With PBEsol, we obtain for ScYSrTe4 in No. 10 ((001) in-plane biaxial strain of +2.4%, no out-of-plane cell relaxation) an E_strained − E_unstrained of 10.12 meV/atom and a half-trace of the in-plane stress tensor (compression negative) of 1.863 GPa.
With LDA, we obtain for zinc blende beryllium telluride an orientationally averaged electronic relative permittivity ε_r,∞ of 7.493, a directionally averaged long-wavelength refractive index of 2.737 and a birefringence Δn (n_e − n_o) of 0.000. As measured, BeTe (F-43m) has an electronic permittivity of 7 (zinc blende, 298 K, infrared reflection) and a refractive index of 2.65 (at 589 nm).